Calculated properties

Task: estimate the r²SCAN+rVV10 result for CuGeON (Pmc2<sub>1</sub>).
Answer: calculated least direct gap 1.56 eV

Task: estimate the r²SCAN result for Nd3CuGa3 (C2/m).
Answer: formation energy -0.60 eV/atom